Calculated properties

r²SCAN+rVV10 gives Pnma SrZnO2(001) on F-43m BAs(111)B a work of separation of 2.05 J/m², a shortest distance across of 1.36 Å and an interface dipole of -2.48 eV.
r²SCAN+rVV10 with HSE06 band edges gives a neodymium aluminate (0001)/magnesium fluoride (101) heterostructure (remark: 4f levels left out) a valence offset (film less substrate) of 2.65 eV and a conduction offset (film less substrate) of -1.31 eV.
r²SCAN+rVV10 with HSE06 band edges gives the tin(100)/germanium nitride (101̄0) contact (remark: this method failed a lab check: a barrier's change between two metals on one substrate) an electron barrier of 2.22 eV and a hole barrier of 1.61 eV.
When the interface of Ge with GaP is measured, the valence band offset is 0.8 eV (in size, photoemission). HSE06 with spin–orbit coupling predicts that the germanium/gallium phosphide heterojunction, strained to GaAs₀.₅P₀.₅ (110) has a hole barrier from the first layer into the second of 1.13 eV, a calculated first layer's gap of 0.556 eV and a calculated second layer's gap of 2.10 eV.